Calculated properties

formula; symmetry; case; theory; remark; result
monoclinic LuO7ScSi2; C2; Sb atom occupying a Si lattice site, 1 in 8; GGA-PBEsol; -; "unit-cell parameter a 6.671 Å; lattice constant b 8.737 Å; c 4.746 Å; avg. dopant–NN distance (4 neighbors) 2.032 Å; relative change in mean atomic volume 2.743 %"
trigonal CNTiW; P3m1; -; GGA-PBEsol; -; "electronic density of states near the Fermi level (within about 0.2 eV) 0.547 states/eV per atom; average Fermi velocity 2.387 10⁵ m/s"
HfGe2; Cmcm; (001) surface, 9.4 Å film; MS2; doubtful; electronic density of states near the Fermi level (within about 0.2 eV) 0.328 states/eV per atom
AlSe; C2/m; sheet, 2 layers; r²SCAN+D3(BJ); -; ionisation energy 5.20 eV
BiSbSe3; C2/m; sheet, 1 layer; revPBE+D3(BJ); -; effective mass of electrons 0.18 m_e
Al3GaPSb3; Amm2; -; PET-OMAD-S (machine-learned potential); -; formation energy per atom -0.15 eV per atom
tetragonal CsLiO4Te(100) surface; I-4; 9.1 Å film; HSE06@PBE; -; calculated Eg 4.48 eV
monoclinic CNTi4(100) surface; C2/m; 8.9 Å film; GGA-PBE; -; "⟨dNN⟩ 2.077 Å; slab thickness between the outermost nuclei 7.015 Å; minimum distance between any two atoms 2.029 Å"
TaWO4; Pmmm; -; GGA-PBEsol; -; formation energy per atom -2.30 eV per atom
La2SSe2; P-6m2; (11-20) surface, 7.0 Å film; r²SCAN; doubtful: it includes the strain energy of another functional's geometry; specific surface energy 0.57 J/m²
BiSb3Se4Te2; Pm; sheet, 2 layers; PBE+D3(BJ); -; E_vac − E_CBM 4.66 eV
BaF8PbSn2; -; neutral vacant F site (site 4 of 4) in a sheet, 24-atom cell; MS2; -; "net magnetic moment of the simulation cell (spin only) 1 μB; maximum site-projected spin moment 0.231 μB"